PBEsol gives tetragonal P42/nmc HfO2 with Ca substituting 3.12% of the cation sites and charge-compensating vacancies on 1.56% of the O sites (in-plane cell vectors of the polar phase's (111) plane scaled by +3% biaxial strain, own orientation of lowest energy, one special quasi-random Hf31CaO63 cell) (remark: the same calculation in r2SCAN+rVV10 missed its lab check; the tetragonal cell is distorted, and is tetragonal only on average) a mean static dielectric constant at fixed strain of 26.6, an out-of-plane static dielectric constant (constant strain, fourfold axis ~55° from the surface normal) of 23.5, a minimum principal static dielectric constant (clamped, constant strain) of 22.1, an intermediate principal static dielectric constant (strain-clamped) of 26.2 and an ε_max^S (static, largest principal value) of 31.5. LDA predicts that m-ZrO2 (P21/c) (on a (001) polar-phase template at +3% epitaxial strain, each phase in its own minimum-energy orientation) (remark: not checked against measurements) has a mean static dielectric constant at fixed strain of 19.7, a static permittivity normal to the film at fixed strain, with its long axis in the film's plane and its twofold axis in the film's plane of 22.0, a tr(ε∞)/3 of 5.27, a minimum principal static dielectric constant (clamped, constant strain) of 16.7, an intermediate principal static dielectric constant (strain-clamped) of 20.5 and an ε_max^S (static, largest principal value) of 22.0. LDA predicts that B-substituted m-phase ZrO2 (P21/c) with a B cation fraction of 6.25% and a compensating O-vacancy fraction of 1.56% (zero external stress, random alloy modelled by one Zr30B2O63 SQS) has a mean static dielectric constant at fixed strain of 18.2, a minimum principal static dielectric constant (clamped, constant strain) of 15.9, an intermediate principal static dielectric constant (strain-clamped) of 18.8 and an ε_max^S (static, largest principal value) of 20.0. PBEsol predicts that La-substituted m-phase Hf0.5Zr0.5O2 (P21/c) with a La cation fraction of 6.25% and a compensating O-vacancy fraction of 1.56% (in-plane cell vectors of the polar phase's (001) plane scaled by +1% biaxial strain, own orientation of lowest energy, one special quasi-random Hf15Zr15La2O63 cell) (remark: not checked against measurements) has a mean static dielectric constant at fixed strain of 20.9, a strain-clamped static relative permittivity normal to the film, longest cell axis out of plane and unique twofold axis in plane of 17.4, a tr(ε∞)/3 of 5.13, a minimum principal static dielectric constant (clamped, constant strain) of 17.1, an intermediate principal static dielectric constant (strain-clamped) of 22.5 and an ε_max^S (static, largest principal value) of 22.9. r2SCAN predicts that gadolinium–germanium co-doped tetragonal ZrO2 (P42/nmc), on 12.5% and 6.25% of cation sites respectively, with 3.12% of O sites vacant as compensation (zero external stress, random alloy modelled by one Zr26Gd4Ge2O62 SQS) (remark: the same calculation in r2SCAN+rVV10 missed its lab check; the tetragonal cell is distorted, and is tetragonal only on average) has a mean static dielectric constant at fixed strain of 32.7, a minimum principal static dielectric constant (clamped, constant strain) of 27.2, an intermediate principal static dielectric constant (strain-clamped) of 32.9 and an ε_max^S (static, largest principal value) of 38.0. HSE06 gives m-HfO2 (space group P21/c) with substitutional Sc at 3.12% of cation sites and F at 1.56% of anion sites (zero external stress, random alloy modelled by one Hf31ScO63F SQS) a mean static dielectric constant at fixed strain of 16.8, a minimum principal static dielectric constant (clamped, constant strain) of 14.2, an intermediate principal static dielectric constant (strain-clamped) of 17.3 and an ε_max^S (static, largest principal value) of 18.9. LDA predicts that anatase TiO2 with 1 Y for Ti and 1 F for O in 8 formula units (lowest arrangement found, stress-free, space group Cm, the ideal anatase cell's axes a ≤ b, single domain at 0 K and fixed strain) (remark: the same calculation in r2SCAN+rVV10 missed its lab check; functionals disagree over twofold along one direction; functionals give different space groups; the cell is polar, so this may be a frozen ferroelectric's response) has a mean static dielectric constant ε0 of 48.3, an εs along a of 35.5, a static permittivity in the b direction of 86.2 and a static permittivity εc of 23.1. r2SCAN gives Pca2₁ ZrO2 with 12.5% Tm on cation sites, compensated by vacancies on 3.12% of O sites (zero external stress, random alloy modelled by one Zr28Tm4O62 SQS) (remark: the polar phase is strongly distorted) a mean static dielectric constant at fixed strain of 32.7, a static dielectric constant along the long a axis at fixed strain of 29.2, a b-axis static k value at fixed strain of 28.6 and an εc at fixed strain (static, polar axis) of 40.3.